DFT results

Q: What does DD-PBE0 on HSE06 geometries give for Al incorporated on the Zn sublattice complexed with an In vacancy in IGZO [P2/m] (Ga and Zn ordered in rows, charge -1, spin 1/2, on the In site with 6 O at a mean 2.19 Å, about Cs symmetry, nucleus: Ga with 5 O at 1.87 to 2.17 Å, 3.7 Å from the atom with the most spin, mean of 2 alike) (remark: the isotropic part lacks core polarization)?
A: The isotropic ⁶⁹Ga hyperfine coupling a is -2.79 MHz and the axial ⁶⁹Ga hyperfine coupling b (A∥ = a + 2b) is 0.38 MHz.

Task: estimate the ωB97M-V/SMD//B3LYP-D4 with 12 explicit outer waters result for aqueous [VOF2(H2O)3] (octahedral, doublet).
Answer: total intrinsic atomic orbital charge on the outer waters 0.10 e

Q: What does PBEsol give for a B interstitial in niobium [Im-3m] (remark: not checked against measurements)?
A: The formation energy relative to that of B's most stable site is 0.00 eV.

Task: estimate the r²SCAN+rVV10 result for a lone Ru adatom on two epitaxial Ag monolayers strained to the in-plane lattice of the underlying W(110) (remark: this method missed its lab check on metal adatoms; the adatom is partly embedded, or the surface buckles under it; probably depends on the cell's size; the added element's arrangement is assumed).
Answer: adsorption energy from the free atom (negative if bound) -2.902 eV

Q: What does HISS give for an O vacancy near the interface of amorphous Al2O3 on bixbyite In2O3(001) (0.1 Å into the amorphous Al2O3 from interface 1, at a site bonded to 2 Al + 2 In, Fermi level at the VBM of bixbyite In2O3, against O2 molecules) (remark: one site in one model; a nearby site is lower; a lower state of another sort isn't counted; not converged with the cell's size; a lower structure may be missing; not checked against measurements)?
A: The formation energy (charge +2) is -2.06 eV.

Task: estimate the RPBE result for the Si adatom on the Si termination of C40-VSi2(10-11) (lowest-energy surface reconstruction found within the (1×1) cell) (remark: the same calculation in r2SCAN missed its lab check on pure metals' adatoms; a lower path may exist; uses lower magnetic states in which it wasn't relaxed; this form of the face wouldn't be stable in equilibrium).
Answer: migration barrier (across [010]) 0.80 eV

Task: estimate the r²SCAN+rVV10 result for SiH3 adsorbed on a free monolayer of MoS2 (coverage 0.72 per nm², intact) (remark: the gap nearly closes, so it's sensitive to the cell and method).
Answer: net Bader charge on the adsorbate 0.77 e, vacuum level shift on adsorption -0.60 eV and magnitude of the adsorbate's Hirshfeld spin moment 0.01 μB

Q: What does r²SCAN give for Cu interstitial in a-La2O3 (charge +1, Fermi level at the gap centre, ⟨lowest-energy site⟩ averaged over the simulation cells) (remark: not checked against measurements; a learned potential made the glass; the glass settled further in some cells)?
A: The solution energy (against bulk Cu) is 0.17 eV and the solution energy (against a free Cu atom) is -3.73 eV.